First-principles data

formula & space group & case & method & result \\
\hline
Zr5N6F2(0001) surface & R-3m, No. 166 & - & r2SCAN+rVV10 & surface energy 0.48 J/m² \\
CuZn6Be6SnS14 & P1, No. 1 & - & r2SCANh & calculated band gap 1.31 eV \\
V18Si18As17Te & Cmm2, No. 35 & - & r2SCAN meta-GGA & volume 14.4 Å³ per atom \\
ZnAlON & P42/m, No. 84 & Be-on-Al substitution & r2SCAN, against HSE06's band edges & defect's acceptor level, above the valence-band top 1.48 eV; defect's deepest level, from the nearer band edge 1.48 eV \\